Q: What does DFT-LDA give for ZrTi4N5 (R-3m) (+1.6% equibiaxial strain in (0001))?
A: The lattice constant a is 3.051 Å, the c-axis length is 36.37 Å, the calculated density is 5.994 g/cm³, the mean NN distance is 2.126 Å, the shortest Ti–X distance (X in the first shell) is 2.114 Å and the longest Ti bond length in the first coordination shell is 2.120 Å.

Q: What does GGA-PBE give for a freestanding sheet of HgZnCl4 (remark: doubtful)?
A: The lattice constant a is 3.839 Å, the lattice parameter b is 6.542 Å, the mean NN distance is 2.502 Å, the shortest Zn–X distance (X in the first shell) is 2.406 Å and the longest Zn bond length in the first coordination shell is 2.586 Å.

Task: estimate the r²SCAN result for HfTiIr2Si4 (Pm) (at 3 GPa).
Answer: lattice constant a 4.670 Å, lattice parameter b 3.849 Å, c-axis length 6.437 Å, calculated density 10.38 g/cm³, mean NN distance 2.407 Å and shortest Hf–X distance (X in the first shell) 2.452 Å

Task: estimate the PBE+D3(BJ) result for Mo2S3Se (P-3m1).
Answer: lattice constant a 3.179 Å, c-axis length 24.49 Å, calculated density 5.687 g/cm³, mean NN distance 2.421 Å, shortest Mo–X distance (X in the first shell) 2.397 Å and longest Mo bond length in the first coordination shell 2.518 Å